| compound | case | method | remark | stable charge across the gap of amorphous InGaZn4O7 [e] |
|---|---|---|---|---|
| germanium on the zinc site near the interface of a-HfO$_2$ on a-InGaZn$_4$O$_7$ | 1.7 Å into the amorphous InGaZn4O7 from interface 1 | TASK | one site in one model; shallow levels aren't counted | 2 |
| tungsten on the zinc site near the interface of a-Al$_2$O$_3$ on a-InGaZn$_4$O$_7$ | 2.7 Å into the amorphous InGaZn4O7 from interface 1 | TASK | one site in one model; shallow levels aren't counted | 4 |